- SrCaAu2Zn2 [C2/m]: GGA-PBEsol volume 23 Å³ per atom
- GaAlS2Se [Cm], (100)-plane biaxial strain: +0.5%: PET-OMAD-S (machine-learned potential) (remark: without LO-TO splitting) highest zone-center phonon frequency 481 cm⁻¹
- V3Zn6Al2Ga [C2/m]: HISS calculated band gap 0.0 eV
- AlInO2 [I4mm], -2% uniaxial strain along [110]: r²SCAN+D4 energy relative to the unstrained cell 5.634 meV/atom, uniaxial stress, positive in tension -6.008 GPa
- NbMo4Si [Amm2]: GGA-PBEsol volume 15 Å³ per atom
- BaSr3Pd [Pm-3m]: PET-OMAD-S (machine-learned potential) bulk modulus 20 GPa
- CdHg6S7 [R3m]: r²SCAN (remark: without LO-TO splitting) highest zone-center phonon frequency 286 cm⁻¹
- Zr6ScGa2P3 [C2/m]: HSE06 elastic Debye temperature 278.9 K
- NaLiCa2AsP [Pmm2], periodic 1/1 multilayer: GGA-PBEsol static dielectric constant 11
- ZrFe4Au [F-43m], -1.5% biaxial strain in the (001) plane: EAM (force field) energy relative to the unstrained cell 5.800 meV/atom, mean in-plane stress, positive in tension -4.673 GPa
- RbNaLi2Se2 [P4mm]: HSE12 calculated band gap 3.1 eV
- YHf2B6 [P6/mmm]: r²SCAN volume 11 Å³ per atom
- PbCdSSe [P63mc]: LDA formation energy -0.4 eV per atom
- Cs3Ga3Sb2AsH3 [R3]: GGA-PBEsol transverse speed of sound in a polycrystal 1.926 km/s, elastic Debye temperature 214.3 K
- MgRh2NiC [P4/mmm]: HSE06 elastic constant C33 340.9 GPa, elastic constant C44 80.42 GPa, Poisson's ratio (Hill average) 0.293, longitudinal speed of sound in a polycrystal 6.559 km/s, transverse speed of sound in a polycrystal 3.546 km/s, elastic Debye temperature 512.5 K
- RhGe2 [Fm-3m]: RPA@r²SCAN formation energy -0.2 eV per atom